rhombohedral BaTiO$_{3}$, platinum replacing titanium (Pt$_{\mathrm{Ti}}$), 1 in 9 by MS1 (remark: doubtful: it includes the strain energy of another functional's geometry) → substitution energy 8.18 eV
InGa$_{2}$Sb$_{3}$ [Cmc2$_{1}$] by PBEsol → formation energy -0.09 eV per atom
VCr$_{2}$ [I4/mmm], (0 0 1) slab, 4.3 Å film by r2SCAN (remark: doubtful) → work function 3.62 eV
CaTaGe [P4/nmm], (1 0 1) slab, 14.3 Å film by r2SCAN+SOC → work function 2.41 eV